- Ge(100)-(2×1), with one Cl on each dimer atom, recoil ejection of Ge from the surface, kick along the outward normal to the Ge atom, which has 4 Ge-Ge bonds to the surface and lies 3.28 Å below the highest atom, 1.28 nm² cell at 0 K: DFT (r2SCAN) mean Ge-Ge anchoring bond length, pre-kick 2.46 Å